TiMnPbO4 in I4mm; rev-vdW-DF2; V/N 12.7 Å³/atom